Computed values

r2SCAN+rVV10 run on clean (0001)-oriented α-Al₂O₃ surface, surface Al atom (bonded to 3 O, and to F of the adsorbate; 0.2 Å above the adsorbate-free surface's top heavy atom) beside intact adsorbed CF3COOH, adsorbate coverage of 0.73 per nm² (remark: at best metastable, as a reacted form is lower; a bond of the surface opens) finished: length of the shortest aluminum–oxygen bond = 1.70 Å, maximum Al–O bond length = 1.71 Å, Al–F bond length to the adsorbate = 1.90 Å